First-principles data

Ge5Si (Imm2), (010) surface, 12.0 Å film, hydrogen-capped by GGA-PBE -> electron affinity 3.69 eV
CdI2-type MgI2 (P-3m1), isolated sheet, 1 layer by LDA -> electron affinity 2.97 eV
rhombohedral Mg2AsCl (11-20) surface (R3m), 4.4 Å film by RPBE -> electron affinity 3.44 eV
monoclinic ScAlO3 (001) surface (C2/m), 11.5 Å film by GGA-PBEsol -> electron affinity 3.23 eV
wurtzite HgS (10-10) surface, 3.6 Å film by r²SCAN+D4 -> electron affinity 4.42 eV
alpha-quartz GeO2 (0001) surface, 7.6 Å film by GGA-PBEsol -> electron affinity 5.44 eV
trigonal CdGeN2 (11-20) surface (P3m1), 6.6 Å film by WC -> electron affinity 4.88 eV
rhombohedral CdInAlO4 (11-20) surface (R3m), 8.4 Å film by GGA-PBE -> electron affinity 4.68 eV
MgZn2Te3, (100) film, about 11 Å thick ({110} on the underlying cubic axes), with Se for the outermost Te by r²SCAN+D3(BJ) -> electron affinity 3.58 eV
In3PSb2 (Imm2), (010) surface, 6.7 Å film by HSEsol -> electron affinity 4.39 eV
MgHgSeTe (P3m1), (11-20) surface, 4.4 Å film by HSEsol -> electron affinity 3.54 eV
monoclinic ordered BiSbSe1.5Te1.5 (Cm), isolated sheet, 3 layers by vdW-DF-C09 (remark: doubtful) -> electron affinity 5.29 eV